DFT results

With ωB97M-V//ωB97X-D3(BJ), we obtain for the gas-phase dissociative ionization e⁻ + Ru(MeCp)(NH2) → Ru(NH2) + MeCp⁺ + 2 e⁻ (remark: not checked against measurements; a ground state's spin is unsure) a thermochemical threshold Eth(0 K) of 12.38 eV. Calculations on the gas-phase ion-pair formation e⁻ + HfEt(NMe2)2 → Hf(NMe2)2⁺ + C2H5⁻ + e⁻ with ωB97M-V//ωB97X-D3(BJ) (remark: not checked against measurements) yield a thermochemical threshold Eth(0 K) of 8.77 eV. With PBE0-D3(BJ)//ωB97X-D3(BJ), we obtain for the gas-phase dissociative ionization e⁻ + GaMe3(C2H4) → GaMe3 + C2H4⁺ + 2 e⁻ (remark: not checked against measurements) a thermochemical threshold Eth(0 K) of 10.43 eV. With r2SCAN-D4//ωB97X-D3(BJ), we obtain for the gas-phase dissociative electron attachment e⁻ + ZnH(OH) → ZnH⁻ + OH (remark: not checked against measurements) a thermochemical threshold Eth(0 K) of 3.50 eV. Calculations on the gas-phase dissociative electron attachment e⁻ + GaHF2 → GaHF⁻ + F with r2SCAN-D4//ωB97X-D3(BJ) (remark: not checked against measurements) yield a thermochemical threshold Eth(0 K) of 3.77 eV. With CCSD(T)//ωB97X-D3(BJ), we obtain for the gas-phase EI fragmentation MoOCl4 + e⁻ → [MoCl4]⁺ + O + 2e⁻ (remark: not checked against measurements; some of this molecule's thresholds have a large triples correction) a thermochemical threshold Eth(0 K) of 13.63 eV. Calculations on the gas-phase ion-pair formation e⁻ + SeI → Se⁺ + I⁻ + e⁻ with PBE0-D3(BJ)//ωB97X-D3(BJ) (remark: not checked against measurements) yield a thermochemical threshold Eth(0 K) of 8.88 eV. With r2SCAN-D4//ωB97X-D3(BJ), we obtain for the F-loss channel forming IrF3⁻ in DEA to gaseous IrF4 (remark: not checked against measurements; a ground state's spin is unsure) a thermochemical threshold Eth(0 K) of 1.51 eV. Calculations on the reaction W(CO)(NH3)(g) + e⁻ → W(CO)(g) + NH3⁺(g) + 2e⁻ with B2GP-PLYP-D3(BJ)//ωB97X-D3(BJ) (remark: not checked against measurements; a ground state's spin is unsure) yield a thermochemical threshold Eth(0 K) of 11.62 eV. With PBE0-D3(BJ)//ωB97X-D3(BJ), we obtain for the gas-phase ion-pair formation e⁻ + SiH(NMe2)2 → SiH(NMe2)⁺ + NMe2⁻ + e⁻ (remark: not checked against measurements) a thermochemical threshold Eth(0 K) of 9.77 eV. Calculations on the gas-phase dissociative ionization e⁻ + W(CO)5(CNMe) → W(CO)5 + CNMe⁺ + 2 e⁻ (CNMe: methyl isocyanide) with ωB97M-V//ωB97X-D3(BJ) (remark: not checked against measurements) yield a thermochemical threshold Eth(0 K) of 13.54 eV. Calculations on the gas-phase dissociative ionization e⁻ + Cu(acac)(NH3) → Cu(NH3)⁺ + acac + 2 e⁻ (acac: acetylacetonato) with ωB97M-V//ωB97X-D3(BJ) (remark: not checked against measurements) yield a thermochemical threshold Eth(0 K) of 9.73 eV.